Simulation summary

crystal  system  functional  remark  result
gas-phase abstraction reaction of GeH4 with NH2 to give GeH3 and NH3  -  transition-state theory with Eckart tunneling on r²SCAN-D4//ωB97X-D3(BJ)  -  common logarithm of the high-pressure limiting rate coefficient in cm³ molecule⁻¹ s⁻¹ at 100 °C -11.2; common logarithm of the high-pressure limiting rate coefficient in cm³ molecule⁻¹ s⁻¹ at 200 °C -11.1; common logarithm of the high-pressure limiting rate coefficient in cm³ molecule⁻¹ s⁻¹ at 300 °C -11.1; common logarithm of the high-pressure limiting rate coefficient in cm³ molecule⁻¹ s⁻¹ at 400 °C -11.0
gas-phase protolysis Zr(N(CH3)2)4 + CH3OH → Zr(N(CH3)2)3(CH3O) + HN(CH3)2  -  transition-state theory with Eckart tunneling on r²SCAN-D4//ωB97X-D3(BJ)  the same calculation in ωB97M-V missed its lab check on rates; overstated, as the saddle lies below the reactants  common logarithm of the high-pressure limiting rate coefficient in cm³ molecule⁻¹ s⁻¹ at 100 °C -9.7; common logarithm of the high-pressure limiting rate coefficient in cm³ molecule⁻¹ s⁻¹ at 200 °C -10.6; common logarithm of the high-pressure limiting rate coefficient in cm³ molecule⁻¹ s⁻¹ at 300 °C -11.3; common logarithm of the high-pressure limiting rate coefficient in cm³ molecule⁻¹ s⁻¹ at 400 °C -11.7
formation of Ru(CH2CHCH2)2(SiH3)2 from Ru(CH2CHCH2)2 and Si2H6 by gas-phase oxidative addition  -  transition-state theory with Eckart tunneling on PBE0-D3(BJ)//ωB97X-D3(BJ)  the same calculation in ωB97M-V missed its lab check on rates; in ωB97M-V at 300 °C it's limited by collisions, so only an upper bound; overstated, as the saddle lies below the reactants; may be far slower at low pressure  common logarithm of the high-pressure limiting rate coefficient in cm³ molecule⁻¹ s⁻¹ at 100 °C -9.5; common logarithm of the high-pressure limiting rate coefficient in cm³ molecule⁻¹ s⁻¹ at 200 °C -9.4; common logarithm of the high-pressure limiting rate coefficient in cm³ molecule⁻¹ s⁻¹ at 300 °C -9.4; common logarithm of the high-pressure limiting rate coefficient in cm³ molecule⁻¹ s⁻¹ at 400 °C -9.4
gas-phase ligand exchange Sn(CH3)4 + Si(CH3)3(N(CH3)2) → Sn(N(CH3)2)(CH3)3 + Si(CH3)4  -  transition-state theory with Eckart tunneling on PBE0-D3(BJ)//ωB97X-D3(BJ)  not checked against measurements  common logarithm of the high-pressure limiting rate coefficient in cm³ molecule⁻¹ s⁻¹ at 100 °C -47.2; common logarithm of the high-pressure limiting rate coefficient in cm³ molecule⁻¹ s⁻¹ at 200 °C -40.9; common logarithm of the high-pressure limiting rate coefficient in cm³ molecule⁻¹ s⁻¹ at 300 °C -36.7; common logarithm of the high-pressure limiting rate coefficient in cm³ molecule⁻¹ s⁻¹ at 400 °C -33.7
gas-phase ligand exchange Ni(acac)2 + AlH(CH3)2 → NiH(acac) + Al(acac)(CH3)2  acac: acetylacetonate  transition-state theory with Eckart tunneling on r²SCAN-D4//ωB97X-D3(BJ)  not checked against measurements; in ωB97M-V at 300 °C it's limited by collisions, so only an upper bound; a ground state's spin is unsure; overstated, as the saddle lies below the reactants; a second search found a slower path, over a saddle  common logarithm of the high-pressure limiting rate coefficient in cm³ molecule⁻¹ s⁻¹ at 100 °C -9.5; common logarithm of the high-pressure limiting rate coefficient in cm³ molecule⁻¹ s⁻¹ at 200 °C -9.4; common logarithm of the high-pressure limiting rate coefficient in cm³ molecule⁻¹ s⁻¹ at 300 °C -9.4; common logarithm of the high-pressure limiting rate coefficient in cm³ molecule⁻¹ s⁻¹ at 400 °C -9.4
the gas-phase protolysis SiBr4 + CH3SH → SiBr3SCH3 + HBr  -  transition-state theory with Eckart tunneling on CCSD(T)//ωB97X-D3(BJ)  the same calculation in ωB97M-V missed its lab check on rates; part of the path wasn't followed, so the barrier may be higher; its basis overbinds saddles with such heavy atoms, so the barrier is probably too low  common logarithm of the high-pressure limiting rate coefficient in cm³ molecule⁻¹ s⁻¹ at 100 °C -31.1; common logarithm of the high-pressure limiting rate coefficient in cm³ molecule⁻¹ s⁻¹ at 200 °C -27.5; common logarithm of the high-pressure limiting rate coefficient in cm³ molecule⁻¹ s⁻¹ at 300 °C -25.2; common logarithm of the high-pressure limiting rate coefficient in cm³ molecule⁻¹ s⁻¹ at 400 °C -23.5
formation of IrH(C2H5)I(CO)3 from IrH(CO)3 and CH3CH2I by gas-phase oxidative addition  -  transition-state theory with Eckart tunneling on PW6B95-D3(BJ)//ωB97X-D3(BJ)  the same calculation in ωB97M-V missed its lab check on rates; may be far slower at low pressure; backside and radical paths weren't searched  common logarithm of the high-pressure limiting rate coefficient in cm³ molecule⁻¹ s⁻¹ at 100 °C -30.2; common logarithm of the high-pressure limiting rate coefficient in cm³ molecule⁻¹ s⁻¹ at 200 °C -27.1; common logarithm of the high-pressure limiting rate coefficient in cm³ molecule⁻¹ s⁻¹ at 300 °C -25.0; common logarithm of the high-pressure limiting rate coefficient in cm³ molecule⁻¹ s⁻¹ at 400 °C -23.5
reaction of In(CH3)(OH)2 with H2O to form In(OH)3 and CH4 in the gas phase  -  transition-state theory with Eckart tunneling on PBE0-D3(BJ)//ωB97X-D3(BJ)  the same calculation in ωB97M-V missed its lab check on rates  common logarithm of the high-pressure limiting rate coefficient in cm³ molecule⁻¹ s⁻¹ at 100 °C -23.3; common logarithm of the high-pressure limiting rate coefficient in cm³ molecule⁻¹ s⁻¹ at 200 °C -21.3; common logarithm of the high-pressure limiting rate coefficient in cm³ molecule⁻¹ s⁻¹ at 300 °C -19.9; common logarithm of the high-pressure limiting rate coefficient in cm³ molecule⁻¹ s⁻¹ at 400 °C -18.9
gas-phase abstraction Ti(CH3CH(CH3)O)4 + CH3 → Ti(CH3CH(CH3)O)3(CH3C(CH3)O) + CH4  -  transition-state theory with Eckart tunneling on ωB97M-V//ωB97X-D3(BJ)  not checked against measurements  common logarithm of the high-pressure limiting rate coefficient in cm³ molecule⁻¹ s⁻¹ at 100 °C -16.5; common logarithm of the high-pressure limiting rate coefficient in cm³ molecule⁻¹ s⁻¹ at 200 °C -15.7; common logarithm of the high-pressure limiting rate coefficient in cm³ molecule⁻¹ s⁻¹ at 300 °C -15.2; common logarithm of the high-pressure limiting rate coefficient in cm³ molecule⁻¹ s⁻¹ at 400 °C -14.7
reaction of SiF2(OH)2 with H2O to form SiF(OH)3 and HF in the gas phase  -  transition-state theory with Eckart tunneling on ωB97M-V//ωB97X-D3(BJ)  this method missed its lab check on rates  common logarithm of the high-pressure limiting rate coefficient in cm³ molecule⁻¹ s⁻¹ at 100 °C -27.0; common logarithm of the high-pressure limiting rate coefficient in cm³ molecule⁻¹ s⁻¹ at 200 °C -24.4; common logarithm of the high-pressure limiting rate coefficient in cm³ molecule⁻¹ s⁻¹ at 300 °C -22.7; common logarithm of the high-pressure limiting rate coefficient in cm³ molecule⁻¹ s⁻¹ at 400 °C -21.5
reaction of MoF5 with HCOOH to form Mo(HCOO)F4 and HF in the gas phase  -  transition-state theory with Eckart tunneling on PBE0-D3(BJ)//ωB97X-D3(BJ)  the same calculation in ωB97M-V missed its lab check on rates; a lower saddle may exist; overstated, as the saddle lies below the reactants  common logarithm of the high-pressure limiting rate coefficient in cm³ molecule⁻¹ s⁻¹ at 100 °C -14.5; common logarithm of the high-pressure limiting rate coefficient in cm³ molecule⁻¹ s⁻¹ at 200 °C -14.5; common logarithm of the high-pressure limiting rate coefficient in cm³ molecule⁻¹ s⁻¹ at 300 °C -14.5; common logarithm of the high-pressure limiting rate coefficient in cm³ molecule⁻¹ s⁻¹ at 400 °C -14.4
the gas-phase protolysis RuCp2 + CH3CH2OH → Ru(CH3CH2O)Cp + CpH  -  transition-state theory with Eckart tunneling on r²SCAN-D4//ωB97X-D3(BJ)  the same calculation in ωB97M-V missed its lab check on rates  common logarithm of the high-pressure limiting rate coefficient in cm³ molecule⁻¹ s⁻¹ at 100 °C -39.8; common logarithm of the high-pressure limiting rate coefficient in cm³ molecule⁻¹ s⁻¹ at 200 °C -33.0; common logarithm of the high-pressure limiting rate coefficient in cm³ molecule⁻¹ s⁻¹ at 300 °C -29.1; common logarithm of the high-pressure limiting rate coefficient in cm³ molecule⁻¹ s⁻¹ at 400 °C -26.8
gas-phase reaction Ru(cod)(CO)2 + SiH2Cl2 → RuH(SiHCl2)(cod)(CO)2  cod: 1,5-cyclooctadiene  transition-state theory with Eckart tunneling on r²SCAN-D4//ωB97X-D3(BJ)  the same calculation in ωB97M-V missed its lab check on rates; overstated, as the saddle lies below the reactants; may be far slower at low pressure  common logarithm of the high-pressure limiting rate coefficient in cm³ molecule⁻¹ s⁻¹ at 100 °C -13.6; common logarithm of the high-pressure limiting rate coefficient in cm³ molecule⁻¹ s⁻¹ at 200 °C -14.0; common logarithm of the high-pressure limiting rate coefficient in cm³ molecule⁻¹ s⁻¹ at 300 °C -14.3; common logarithm of the high-pressure limiting rate coefficient in cm³ molecule⁻¹ s⁻¹ at 400 °C -14.4
gas-phase ligand-exchange reaction Rh(CH2CHCH2)3 + GeH4 → RhH(CH2CHCH2)2 + GeH3CH2CHCH2  -  transition-state theory with Eckart tunneling on ωB97M-V//ωB97X-D3(BJ)  not checked against measurements; part of the path wasn't followed, so the barrier may be higher  common logarithm of the high-pressure limiting rate coefficient in cm³ molecule⁻¹ s⁻¹ at 100 °C -27.3; common logarithm of the high-pressure limiting rate coefficient in cm³ molecule⁻¹ s⁻¹ at 200 °C -24.5; common logarithm of the high-pressure limiting rate coefficient in cm³ molecule⁻¹ s⁻¹ at 300 °C -22.6; common logarithm of the high-pressure limiting rate coefficient in cm³ molecule⁻¹ s⁻¹ at 400 °C -21.3
gas-phase protolysis TaH3Cp2 + CH3CH2OH → TaH2(CH3CH2O)Cp2 + H2  -  transition-state theory with Eckart tunneling on PW6B95-D3(BJ)//ωB97X-D3(BJ)  the same calculation in ωB97M-V missed its lab check on rates  common logarithm of the high-pressure limiting rate coefficient in cm³ molecule⁻¹ s⁻¹ at 100 °C -31.1; common logarithm of the high-pressure limiting rate coefficient in cm³ molecule⁻¹ s⁻¹ at 200 °C -27.6; common logarithm of the high-pressure limiting rate coefficient in cm³ molecule⁻¹ s⁻¹ at 300 °C -25.4; common logarithm of the high-pressure limiting rate coefficient in cm³ molecule⁻¹ s⁻¹ at 400 °C -23.7
gas-phase ligand-exchange reaction MoH3Cl + SiH4 → MoH4 + SiH3Cl  -  transition-state theory with Eckart tunneling on PW6B95-D3(BJ)//ωB97X-D3(BJ)  not checked against measurements  common logarithm of the high-pressure limiting rate coefficient in cm³ molecule⁻¹ s⁻¹ at 100 °C -21.9; common logarithm of the high-pressure limiting rate coefficient in cm³ molecule⁻¹ s⁻¹ at 200 °C -19.9; common logarithm of the high-pressure limiting rate coefficient in cm³ molecule⁻¹ s⁻¹ at 300 °C -18.5; common logarithm of the high-pressure limiting rate coefficient in cm³ molecule⁻¹ s⁻¹ at 400 °C -17.6
the gas-phase protolysis MoO2BrF + HF → MoO2F2 + HBr  -  transition-state theory with Eckart tunneling on PBE0-D3(BJ)//ωB97X-D3(BJ)  the same calculation in ωB97M-V missed its lab check on rates  common logarithm of the high-pressure limiting rate coefficient in cm³ molecule⁻¹ s⁻¹ at 100 °C -19.5; common logarithm of the high-pressure limiting rate coefficient in cm³ molecule⁻¹ s⁻¹ at 200 °C -18.1; common logarithm of the high-pressure limiting rate coefficient in cm³ molecule⁻¹ s⁻¹ at 300 °C -17.2; common logarithm of the high-pressure limiting rate coefficient in cm³ molecule⁻¹ s⁻¹ at 400 °C -16.6
SiCl(CH3)3 + SiHCl → CH3SiHClSiCl(CH3)CH3 (insertion, gas phase)  -  transition-state theory with Eckart tunneling on PW6B95-D3(BJ)//ωB97X-D3(BJ)  the same calculation in ωB97M-V missed its lab check on rates; may be far slower at low pressure  common logarithm of the high-pressure limiting rate coefficient in cm³ molecule⁻¹ s⁻¹ at 100 °C -22.6; common logarithm of the high-pressure limiting rate coefficient in cm³ molecule⁻¹ s⁻¹ at 200 °C -21.0; common logarithm of the high-pressure limiting rate coefficient in cm³ molecule⁻¹ s⁻¹ at 300 °C -19.9; common logarithm of the high-pressure limiting rate coefficient in cm³ molecule⁻¹ s⁻¹ at 400 °C -19.2
reaction of SiF2I2 with HI to form SiFI3 and HF in the gas phase  -  transition-state theory with Eckart tunneling on CCSD(T)//ωB97X-D3(BJ)  the same calculation in ωB97M-V missed its lab check on rates; its basis overbinds saddles with such heavy atoms, so the barrier is probably too low  common logarithm of the high-pressure limiting rate coefficient in cm³ molecule⁻¹ s⁻¹ at 100 °C -39.4; common logarithm of the high-pressure limiting rate coefficient in cm³ molecule⁻¹ s⁻¹ at 200 °C -34.0; common logarithm of the high-pressure limiting rate coefficient in cm³ molecule⁻¹ s⁻¹ at 300 °C -30.5; common logarithm of the high-pressure limiting rate coefficient in cm³ molecule⁻¹ s⁻¹ at 400 °C -28.0
the gas-phase protolysis Pt(acac)2 + (CH3)2NNH2 → Pt(CH3N(CH3)NH)(acac) + Hacac  Hacac: acetylacetone (enol), acac: acetylacetonate  transition-state theory with Eckart tunneling on r²SCAN-D4//ωB97X-D3(BJ)  the same calculation in ωB97M-V missed its lab check on rates; part of the path wasn't followed, so the barrier may be higher  common logarithm of the high-pressure limiting rate coefficient in cm³ molecule⁻¹ s⁻¹ at 100 °C -26.2; common logarithm of the high-pressure limiting rate coefficient in cm³ molecule⁻¹ s⁻¹ at 200 °C -23.9; common logarithm of the high-pressure limiting rate coefficient in cm³ molecule⁻¹ s⁻¹ at 300 °C -22.4; common logarithm of the high-pressure limiting rate coefficient in cm³ molecule⁻¹ s⁻¹ at 400 °C -21.3
the gas-phase protolysis RhCl3 + (CH3)3CNH2 → Rh((CH3)3CNH)Cl2 + HCl  -  transition-state theory with Eckart tunneling on r²SCAN-D4//ωB97X-D3(BJ)  the same calculation in ωB97M-V missed its lab check on rates; a ground state's spin is unsure; needs a change of spin, so may be far slower; overstated, as the saddle lies below the reactants; the pair may be trapped as a complex  singlet-channel log₁₀[k∞(100 °C)/(cm³ molecule⁻¹ s⁻¹)] -10.8; singlet-channel log₁₀[k∞(200 °C)/(cm³ molecule⁻¹ s⁻¹)] -11.8; singlet-channel log₁₀[k∞(300 °C)/(cm³ molecule⁻¹ s⁻¹)] -12.3; singlet-channel log₁₀[k∞(400 °C)/(cm³ molecule⁻¹ s⁻¹)] -12.7
silylation Ta((CH3)3CN)(N(CH3)2)3 + SiHCl3 → Ta((CH3)3CN)(N(CH3)2)2(SiCl3) + HN(CH3)2 in the gas phase  -  transition-state theory with Eckart tunneling on PBE0-D3(BJ)//ωB97X-D3(BJ)  not checked against measurements; one step's saddle wasn't found in DFT  common logarithm of the high-pressure limiting rate coefficient in cm³ molecule⁻¹ s⁻¹ at 100 °C -19.8; common logarithm of the high-pressure limiting rate coefficient in cm³ molecule⁻¹ s⁻¹ at 200 °C -18.8; common logarithm of the high-pressure limiting rate coefficient in cm³ molecule⁻¹ s⁻¹ at 300 °C -18.1; common logarithm of the high-pressure limiting rate coefficient in cm³ molecule⁻¹ s⁻¹ at 400 °C -17.6
WOF4 + SiF2 → WO(SiF3)F3 (insertion, gas phase)  -  transition-state theory with Eckart tunneling on r²SCAN-D4//ωB97X-D3(BJ)  the same calculation in ωB97M-V missed its lab check on rates; overstated, as the saddle lies below the reactants; may be far slower at low pressure  common logarithm of the high-pressure limiting rate coefficient in cm³ molecule⁻¹ s⁻¹ at 100 °C -12.2; common logarithm of the high-pressure limiting rate coefficient in cm³ molecule⁻¹ s⁻¹ at 200 °C -12.6; common logarithm of the high-pressure limiting rate coefficient in cm³ molecule⁻¹ s⁻¹ at 300 °C -12.9; common logarithm of the high-pressure limiting rate coefficient in cm³ molecule⁻¹ s⁻¹ at 400 °C -13.0
gas-phase ligand-exchange reaction BHBr2 + SiH4 → BH2Br + SiH3Br  -  transition-state theory with Eckart tunneling on PBE0-D3(BJ)//ωB97X-D3(BJ)  not checked against measurements  common logarithm of the high-pressure limiting rate coefficient in cm³ molecule⁻¹ s⁻¹ at 100 °C -21.4; common logarithm of the high-pressure limiting rate coefficient in cm³ molecule⁻¹ s⁻¹ at 200 °C -19.7; common logarithm of the high-pressure limiting rate coefficient in cm³ molecule⁻¹ s⁻¹ at 300 °C -18.5; common logarithm of the high-pressure limiting rate coefficient in cm³ molecule⁻¹ s⁻¹ at 400 °C -17.7